DFT results

When a Ga atom (bonded to 5 O; to 6 O without the defect; 2.36 Å from the defect) at an O vacancy (charge 0; the missing O was bonded to 2 In and 2 Ga; nearest metals In at 1.6 Å, Ga at 2.0 Å, Ga at 2.4 Å, In at 2.6 Å and Zn at 2.9 Å) in amorphous InGaZnO4 is calculated with HSE06 on r2SCAN geometries (remark: such values missed their lab check; a learned potential made the glass), the ⁷¹Ga quadrupole coupling C_Q (eQV_zz/h) is 14.7 MHz.